| Compound | Space group | Functional | Remark | Formation enthalpy [eV/atom] | measured |
|---|---|---|---|---|---|
| MgO | - | r²SCAN | doubtful: it includes the strain energy of another functional's geometry | -2.96 | formation enthalpy = -601.7 kJ/mol (NaCl type, 298 K) |
| orthorhombic Ba3Ti2SnO9 | Cmmm | optB88-vdW | doubtful: it includes the strain energy of another functional's geometry | -3.12 | - |
| orthorhombic RuFe5Pt2 | Cmmm | GGA-PBE | - | -0.01 | - |
| orthorhombic Ga3AlN3Sb | Pmm2 | rSCAN | doubtful: it includes the strain energy of another functional's geometry | -0.49 | - |